HSE06 run on Ge-I, interstitial Na atom (Na_i), charge +1 finished: sodium–germanium distance for the 4 closest germanium neighbors = 2.60 Å, k_stretch(Na–Ge) for the 4 nearest Ge atoms = 3.8 eV/Å², distance from Na to each of its 5th through 10th closest Ge neighbors = 2.89 Å, radial spring constant between sodium and the 5th to 10th closest germanium atoms = 1.7 eV/Å²